First-principles data

Sc₂S₂Se [I-4m2] by LDA => volume 22.8 Å³ per atom
AlCrMoC [P6₃mc] by GGA-PBEsol => volume 12.0 Å³ per atom